We ran rev-vdW-DF2 on a 5-layer WSe2 stack with AbA CaC AcA CaC AcA stacking (sites labeled bottom to top, uppercase for anions and lowercase for cations) (remark: not checked against measurements; sensitive to the choice of valence shells) and found that its per-interface interlayer cohesive energy is 22.95 meV Å⁻². When the reaction O-SbCl2* + Te(SiMe3)2 → O-SbCl(Te(SiMe3))* + SiMe3Cl (ligand swap with a co-reactant; following O-H* + SbCl3 → O-SbCl2* + HCl; the grafted Sb is bonded to one O of the surface) on α-cristobalite SiO2(101) with 4.9 single silanols per nm² (1.63 nm² cell) is calculated with HSE06-D3(BJ)//r²SCAN+rVV10 (remark: not checked against measurements), the energy of adsorption before reaction, with negative values for bound states is -1.20 eV, the reaction energy from separated reactants to separated products is -0.59 eV, the best-site reaction energy including product desorption, from separated reactants to separated products (best of the sites found) is -0.89 eV, the energy of reaction from isolated reactants to adsorbed products, before any product desorbs is -1.43 eV and the energy cost of desorbing the gaseous product from the surface is 0.85 eV. When the reaction SiH3Cl* → SiH2Cl* + H* on Si-terminated TaSi2(10-12) precovered with 6.5 I per nm² (1.53 nm² cell) is calculated with RPBE//rev-vdW-DF2 (remark: not checked against measurements; the surface itself rearranges; an adsorbed state may be short-lived; the search may have missed a lower arrangement of the layer), the ΔE of reaction with adsorbates at infinite separation is 1.79 eV. We ran PBEsol ΔSCF on r²SCAN+rVV10 geometries on an O atom (in CHO2; bonded to C, and to Sn of the surface) of the adsorbed product of the step OH* + HCOOH → O2CH* + H2O on hydroxylated rutile SnO2(110), with 4.7 terminal OH and 4.7 bridging OH per nm² (coverage 0.78 per nm²) (remark: not checked against measurements; the product may have lower forms) and found that its O 1s BE shift (reference: O attached to C in HCOOH vapor) is -1.60 eV. When the adsorbed product of the step SiHMe3 → SiMe3* + H* on bare Al(111) surface (surface concentration Γ = 0.91 nm⁻²) is calculated with r²SCAN on r²SCAN+rVV10 geometries (remark: the product may have lower forms), the Φ (with adsorbate) is 3.96 eV. We ran transition-state theory on r²SCAN+rVV10 on the reaction Sr-O + H2 → Sr-H + H-O of one molecule with one Sr-O bond in SrTiO3 (amorphous) (one scissile bond of 2.55 Å picked for a low-energy TS, attacked Sr centre bearing 8 O, departing O bearing 2 Ti and 2 Sr at 99°, 118° and 155° to the scissile bond) (remark: not checked against measurements; a learned potential made the glass; other bonds change too; the search is unsure in glasses with a metal; reducing the cations instead may be far more favourable; the attacked bond doesn't fully break; no tunnelling or back reaction) and found that its log10 of the rate constant in s⁻¹ from the pre-reaction complex at 400 °C is 12.3, its log10 of the reaction rate per bond in s⁻¹ at 400 °C, in equilibrium with the gas at 1 bar is 2.7, its log10 of the rate constant in s⁻¹ from the pre-reaction complex at 900 °C is 12.5 and its log10 of the reaction rate per bond in s⁻¹ at 900 °C, in equilibrium with the gas at 1 bar is 4.3. When a Zn atom (bonded to 4 O; 3.25 Å from the defect) at interstitial H (charge +1; as a hydroxyl; nearest metals Zn at 2.6 Å, In at 2.6 Å, In at 2.7 Å, In at 2.7 Å and In at 2.8 Å) in a-InGaZnO (In:Ga:Zn = 5:1:3) is calculated with HSE06 on r²SCAN geometries (remark: such values missed their lab check; a learned potential made the glass), the ⁶⁷Zn NQCC (C_Q) is -18.6 MHz. We ran optB86b-vdW on r²SCAN geometries on interstitial vanadium diffusion in HfB2 (space group No. 191) (remark: not checked against measurements) and found that its in-plane migration barrier, (001) plane is 1.26 eV, its E_m (3D) is 1.32 eV, its ΔE (true interstitial − most stable form, on a host atom's site) is 0.51 eV and its direct interstitial hopping barrier (no intermediate substitutional configuration) is 0.75 eV. When the gas-phase dissociative electron attachment e⁻ + PdCpH → PdCp⁻ (rearranged) + H is calculated with PBE0-D3(BJ)//ωB97X-D3(BJ) (remark: not checked against measurements), the thermodynamic threshold (T = 0 K) is 1.09 eV. We ran ωB97M-V//ωB97X-D3(BJ) on the protonolysis reaction NiCl2(g) + HBr(g) → NiBrCl(g) + HCl(g) (remark: this method missed its lab check on activation energies; the saddle lies below the separated products) and found that its 298 K activation enthalpy for the triplet channel measured from the separated-reactant asymptote is -23.2 kJ mol⁻¹. We ran DD-PBE0 on HSE06 geometries on a complex of Cd at the Ga position and Cd at the Ga position in hexagonal GaN (charge -1, spin 1/2, about Cs symmetry, nucleus: N with 3 Ga at 1.90 to 1.92 Å and 1 Cd at 2.17 Å, 3.32 Å from the atom with the most spin) and found that its ¹⁴N Fermi contact hyperfine constant is 7.46 MHz, its nitrogen-14 anisotropic hyperfine parameter (A∥ − a)/2 is 6.10 MHz and its local spin population from Voronoi analysis is 0.116 electrons. We ran HSE06 ΔSCF on r²SCAN geometries on an O atom (neighbours Ga at 1.86 Å (which has 4 O), Ga at 1.93 Å (5 O), In at 2.28 Å (6 O), In at 2.37 Å (6 O)) in a-InGaZnO (In:Ga:Zn = 3:2:1) (melt-quench model no. 8, without defects) (remark: not checked against measurements; a learned potential made the glass) and found that its oxygen 1s core-level binding energy minus its mean value in the film without defects is 0.44 eV.